{"compound": "amorphous Al2O3 with 7.2 OH per nm²", "system": "surface O atom (bonded to 2 H and Al; donating an H bond to O; level with the adsorbate-free surface's top heavy atom) beside reacted CF3COOH (split into C2F3O2 (on Al) and H (on O)), coverage 0.90 per nm²", "method": "r²SCAN+rVV10", "remark": "one small patch, and a learned potential made the glass; the surface is metastable, as it has a lower form; other products may be lower", "length of the shortest oxygen–hydrogen bond [Å]": 0.97, "largest bond length d(O–H) [Å]": 1.01, "bonded O–Al distance [Å]": 1.91, "H-to-acceptor separation in the H bond donated to oxygen [Å]": 1.62}
{"compound": "InGaZnO4 in the amorphous phase", "system": "O atom (bonded to 1 In, 1 Ga and 1 Zn; 3.94 Å from the defect) at interstitial H (charge +1; as a hydroxyl; nearest metals Ga at 2.4 Å, Ga at 2.5 Å, In at 2.5 Å, In at 2.6 Å and Zn at 3.3 Å)", "method": "HSE06 on r²SCAN geometries", "remark": "such values missed their lab check; a learned potential made the glass", "NQCC C_Q for ¹⁷O [MHz]": 3.57}